crystal  functional  remark  enthalpy barrier at 298 K with respect to the free reactants on the singlet potential energy surface [kJ mol⁻¹]
gas-phase insertion reaction of SiCl$_{2}$ with SiH(CH$_{3}$)$_{3}$ giving CH$_{3}$Si(CH$_{3}$)$_{2}$SiHCl$_{2}$  PW6B95-D3(BJ)//ωB97X-D3(BJ)  the same calculation in ωB97M-V missed its lab check on activation energies  40.6
reaction of BBr(OCH$_{3}$)$_{2}$ with CH$_{3}$OH to form B(OCH$_{3}$)$_{3}$ and HBr in the gas phase  r2SCAN-D4//ωB97X-D3(BJ)  the same calculation in ωB97M-V missed its lab check on activation energies  -4.2
reaction of Al(C$_{2}$H$_{5}$)(CH$_{3}$O)$_{2}$ with CH$_{3}$OH to form Al(CH$_{3}$O)$_{3}$ and C$_{2}$H$_{6}$ in the gas phase  CCSD(T)//ωB97X-D3(BJ)  the same calculation in ωB97M-V missed its lab check on activation energies  -11.3
SiH$_{2}$(CH$_{3}$)$_{2}$ + AlH$_{3}$ → SiH$_{3}$CH$_{3}$ + AlH$_{2}$(CH$_{3}$) (gas-phase ligand exchange)  r2SCAN-D4//ωB97X-D3(BJ)  not checked against measurements  65.7